Computed values

| Compound | Symmetry | Case | Method | Remark | Grain-interior phonon thermal conductivity parallel to a at 100 nm grain size [W m⁻¹ K⁻¹] | Phonon thermal conductivity in the b direction inside one 100 nm grain [W m⁻¹ K⁻¹] | Grain-interior phonon thermal conductivity parallel to c at 100 nm grain size [W m⁻¹ K⁻¹] |
|---|---|---|---|---|---|---|---|
| In2S3 | P61 | absolute temperature 600 K | r2SCAN+rVV10 | - | 0.75 | 0.75 | 0.90 |
| YCrGeO5 | Pbam | absolute temperature 600 K | r2SCAN+U | - | 2.7 | 3.9 | 3.4 |
| LuBiO2 | R-3m | absolute temperature 600 K | r2SCAN | metallic, and in good metals electrons carry most of the heat; the lattice part leaves out scattering by electrons, so may be too high | 3.0 | 3.0 | 2.7 |
| BaSrMgTe3 | Pnma | absolute temperature 300 K | r2SCAN+rVV10 | - | 0.72 | 1.2 | 0.61 |
| Cu2ZnSiTe2Se2 | Fmm2 | absolute temperature 300 K | r2SCAN | - | 2.8 | 2.9 | 2.2 |
| ilmenite-type CdGeO3 | - | absolute temperature 300 K | r2SCAN | - | 5.8 | 5.8 | 4.4 |
| LaP5 | P21/m | absolute temperature 300 K | r2SCAN | - | 2.0 | 2.7 | 1.2 |
| Hf2N2S | P-3m1 | absolute temperature 600 K | r2SCAN | - | 5.8 | 5.8 | 2.4 |
| FeGaIrO6 | P-31c | absolute temperature 300 K | r2SCAN+U | - | 4.4 | 4.4 | 3.7 |
| SrAl2S4 | Cccm | absolute temperature 300 K | r2SCAN | - | 6.4 | 1.8 | 1.6 |
| Sr4GaRuO8 | Cmmm | absolute temperature 600 K | r2SCAN | - | 2.3 | 1.9 | 2.3 |
| CaSiP2 | P41212 | absolute temperature 300 K | r2SCAN | - | 1.7 | 1.7 | 1.2 |